{"compound": "Hf₄N", "space_group": "#221", "system": "-2.25% uniaxial strain along [001], other dimensions held", "method": "HSE06 hybrid DFT", "theoretical band gap [eV]": 0.00}
{"compound": "AlWO₄", "space_group": "#12", "system": "+0.5% biaxial strain in the (010) plane", "method": "DD-r2SCANH", "theoretical direct gap Eg,dir [eV]": 2.889}
{"compound": "Zn₂K₃RbAs₂H₂", "space_group": "#6", "system": "-3.6% uniaxial strain along [001], other dimensions held", "method": "SevenNet-l3i5+D3(BJ) (machine-learned potential)", "strain energy [meV per atom]": 1.395, "uniaxial stress σ (positive in tension) [GPa]": -0.549}
{"compound": "AuYS₂", "space_group": "#10", "method": "r2SCAN+D3(BJ)", "E_f [eV atom⁻¹]": -1.49}
{"compound": "SnCd₄S₄Te", "space_group": "#160", "method": "PET-OMat-S (machine-learned potential)", "G_VRH [GPa]": 22.65, "isotropic Young's modulus in the Voigt–Reuss–Hill (VRH) scheme [GPa]": 60.12, "elastic stiffness coefficient c11 [GPa]": 85.31, "elastic stiffness coefficient c12 [GPa]": 45.28, "elastic stiffness coefficient c13 [GPa]": 42.49, "elastic stiffness coefficient c33 [GPa]": 90.45}
{"compound": "GaIn₂AsSb₂", "space_group": "#156", "system": "-1.5% biaxial strain in the (0001) plane", "method": "SevenNet-0+D3(BJ) (machine-learned potential)", "remark": "without LO-TO splitting", "highest phonon wavenumber at q = 0 (without LO–TO splitting) [cm⁻¹]": 202}
{"compound": "Nb₂MoTaTi₂C₆", "space_group": "#5", "system": "-1.5% biaxial strain in the (001) plane", "method": "PET-MAD-S 1.6 (machine-learned potential)", "cell volume per atom [Å^3/atom]": 10.5}
{"compound": "Al₃Ga₅TeSe₇", "space_group": "#156", "system": "-2.25% biaxial strain in the (0001) plane, other dimensions held", "method": "PET-OMat-S+D3(BJ) (machine-learned potential)", "lowest Γ-point phonon frequency excluding acoustic modes (imaginary reported as negative) [cm⁻¹]": 13.84}
{"compound": "HfCaN₂", "space_group": "#166", "method": "DFT (PBEsol)", "cell volume per atom [Å^3/atom]": 15.7}
{"compound": "Al₂Cr₃Ti", "space_group": "#123", "method": "MS1", "D(E) averaged from about 0.2 eV below to about 0.2 eV above EF [states/eV per atom]": 0.570, "spin polarization near the Fermi level [%]": -62.53, "highest spin moment of any atom [Bohr magnetons]": 2.842}
{"compound": "SnHf₂GeO₈", "space_group": "#65", "method": "DFT (PBEsol)", "lowest Γ-point phonon frequency excluding acoustic modes (imaginary reported as negative) [cm⁻¹]": 81.86, "direction-averaged optical dielectric constant": 4.609, "average κL at 300 K [W/(m K)]": 20.82, "average lattice thermal conductivity of the isotopically pure crystal at 300 K [W/(m K)]": 21.10, "directionally averaged long-wavelength refractive index": 2.147}
{"compound": "Ge2SnSSe2", "space_group": "I4mm", "method": "r2SCAN meta-GGA", "cell volume per atom [Å^3/atom]": 23.9}